Calculated properties

| Crystal | Symmetry | Case | Method | Remark | Result |
|---|---|---|---|---|---|
| Fe₂Bi₅O₁₂ | P1̄, no. 2 | Se_O center (site 3 of 4), 1 in 24 | r2SCAN+rVV10 | not the ground state; doubtful: the cells may differ in a second way, such as a distortion that only some of them made, so their differences needn't come from the stated change | average DOS within approximately ±0.4 eV of the Fermi level 0.107 states/eV per atom; spin polarization around the Fermi energy -10.25 %; maximum spin magnetic moment on a single atom 3.168 μB |
| Ga₆Al₂N₅P₃ | Cm, no. 8 | Sn_P center (site 3 of 3), 1 in 6 | BEEF-vdW | - | average DOS within approximately ±0.4 eV of the Fermi level 0.080 states/eV per atom |